First-principles data

Crystal, Symmetry, Theory, me* at 6° from the ab-plane normal [m0], me*[010] [m0], Effective mass of electrons at an angle of 6° to the crystallographic a axis [m0]
AgGa2O2(PO4), C2/c, DFT (r2SCAN), 0.38, 0.42, 0.43